Computed values

compound, case, theory, remark, result
interstitial O₂ molecule in 1:1:4 amorphous In-Ga-Zn oxide (ratio In:Ga:Zn), "next to a cavity, relaxed structure at charge 0: triplet O₂ bound to Zn through one O at 2.44 Å, second O not metal-bound, E_F at CBM, vs. O₂(g)", HSE06 (relaxed in HSE06), "a learned potential made the glass; not checked against measurements, and a related check on crystals missed; without dispersion; one site in one model", energy of formation for charge state 0 1.07 eV; energy of formation for charge state -1 0.01 eV; energy of formation for charge state -2 -0.36 eV
adsorbed tungsten atom on the (211) facet of bcc tungsten, ideal bulk-truncated surface, RPBE, not checked against measurements, E^f with respect to bulk 1.05 eV
CH₃C(C)CCH₃ on Ru(0001), -, r²SCAN+rVV10//rev-vdW-DF2, the same calculation in rev-vdW-DF2 missed its lab check, formation energy with CH₄(g) and H₂(g) as reference states 3.78 eV
"SiCl adsorbed on (111)-oriented, Ni/Si-terminated NiSi after prior adsorption of 3.5 Cl atoms per nm²", 1.16 nm² surface supercell, optB88-vdW//rev-vdW-DF2, the same calculation in rev-vdW-DF2 missed its lab check on clean surfaces, "E_form (ref. SiH₄(g), HCl(g), H₂(g)) -1.49 eV; adsorption energy relative to that on the clean surface (positive = destabilized) 0.27 eV"
cyclo[CCCHCHCCCHCH]* on Al/Ir-terminated IrAl(110), -, r²SCAN+rVV10//rev-vdW-DF2, the same calculation in rev-vdW-DF2 missed its lab check, formation energy with CH₄(g) and H₂(g) as reference states 10.98 eV
"N vacancy near the Si₃N₄/Al₀.₂₅Ga₀.₇₅N interface, polar faces of Al₀.₂₅Ga₀.₇₅N", "5.3 Å deep in a-Si₃N₄ on N-face Al₀.₂₅Ga₀.₇₅N (0001̄), interface 2, 3 Si neighbours, Fermi level at the Al₀.₂₅Ga₀.₇₅N valence-band maximum, chemical potential from the N₂ molecule", r2SCAN, one site in one model; includes a wider rearrangement of the stack; not checked against measurements, formation energy for a defect charge of +2 -2.03 eV; formation energy for a defect charge of +1 -0.75 eV
CF3C(O)CCO adsorbed on Cu(111), -, optB88-vdW//rev-vdW-DF2, the same calculation in rev-vdW-DF2 missed its lab check, "formation energy relative to H₂O(g), CH₄(g), HF(g) and H₂(g) 7.56 eV"
oxygen vacancy (V_O) in amorphous indium zinc oxide with In:Zn = 1:2, "mean over sites, Fermi level at the conduction band minimum, against ½O₂", DD-PBE0, a learned potential made the glass; not checked against measurements, energy of formation for charge state +2 3.28 eV